Compound  Case  Theory  Remark  Result
N on O's site in amorphous InGaZnO4 of low density (4.75 g/cm³)  mean over sites  HISS  a learned potential made the glass; not checked against measurements, and a related check on crystals missed  (+/-) transition level below the conduction band 1.32 eV; (+/-) transition level above the valence band 2.15 eV
O-site vacancy in amorphous quaternary In–Ga–Zn–O, In:Ga:Zn = 1:4:1  simulation cell of 174 atoms, sample ID 7  HSE06 (relaxed in HSE06)  a learned potential made the glass; not checked against measurements; the RPA puts such levels lower in energy  thermodynamic (+2/0) level measured downwards from the conduction band minimum, with the site optimized separately for each charge state 0.09 eV
interstitial O in amorphous In-Ga-Zn oxide (In:Ga:Zn = 10:1:1)  at a site where it rests at charge 0 as a peroxide ion, with O bonded to In at 2.23 Å, In at 2.25 Å, and O bonded to Zn at 1.97 Å, In at 2.26 Å, In at 2.41 Å  DFT-r2SCAN  a learned potential made the glass; not checked against measurements, and a related check on crystals missed; the RPA puts such levels lower in energy; one site in one model  (0/2-) transition level below the conduction band 0.28 eV